Simulation summary

When VScCaSrO₆ (I4̄, tetragonal) is calculated with PW91, the computed bandgap energy is 1.52 eV.